Compound  Symmetry  System  Theory  CIELAB b*  Chroma √(a*² + b*²)  Total solar absorptance of a smooth, flat surface [%]  Light transmittance τv of a layer of thickness 10 nm under daylight illumination [%]  Energy width of the hyperbolic regime [eV]  Reflectance difference between polarizations at 300 nm [points]
Ca2Tl  P63/mmc, no. 194  wavelength: 300, thickness: 10  r2SCAN  7  7  45  33  0.00  1